{"formula": "Na2InSbSe4", "sg": "#10", "xc": "r2SCAN+rVV10", "formation energy [eV atom⁻¹]": -0.86}
{"formula": "Sr2Ir3In5", "sg": "#36", "xc": "r²SCAN", "(ρλ)_max (worst transport axis) [×10⁻¹⁶ Ω m²]": 67.6}
{"formula": "Sc2MgAu6", "sg": "#12", "xc": "r²SCAN", "reflectivity for light of wavelength 450 nm [%]": 44, "reflectivity for light of wavelength 550 nm [%]": 48, "reflectivity for light of wavelength 633 nm [%]": 49, "reflectivity for light of wavelength 650 nm [%]": 49}
{"formula": "SrFe2AsP", "sg": "#107", "xc": "r²SCAN", "maximum sphere-projected spin moment [μ_B]": 2.67, "energy difference E_non-AM − E_AM between the most stable non-altermagnetic and altermagnetic orders [meV per magnetic atom]": -216}
{"formula": "Y2NiPtAl4", "sg": "#38", "xc": "r²SCAN", "B_0 [GPa]": 100}
{"formula": "Pd8Sn2As", "sg": "#123", "xc": "r²SCAN", "main component V_zz of the EFG tensor at Sn [×10²¹ V/m²]": -0.77, "EFG asymmetry parameter η at the Sn site": 0.00, "main component V_zz of the EFG tensor at As [×10²¹ V/m²]": 0.90, "EFG asymmetry parameter η at the As site": 0.00, "absolute value of eQV_zz/h at the arsenic nucleus [MHz]": 6.73, "highest nuclear quadrupole resonance frequency of arsenic [MHz]": 3.37}
{"formula": "RhBiSb", "sg": "#14", "xc": "r²SCAN", "Sb 5s orbital occupancy per atom": 1.7, "mean energy of the filled antimony 5s states measured from the Fermi level [eV]": -9.55, "Sb 5p orbital occupancy per atom": 3.2, "mean energy of the filled antimony 5p states measured from the Fermi level [eV]": -3.39}
{"formula": "ordered Mg0.5Cd0.5O", "sg": "#8", "xc": "r²SCAN", "first-order pressure coefficient of the electronic gap [meV/GPa]": 13.3, "theoretical slope of E_g versus the natural logarithm of volume [eV]": -1.51, "theoretical direct-gap volume deformation potential a_V [eV]": -1.51, "bulk modulus (K) [GPa]": 113}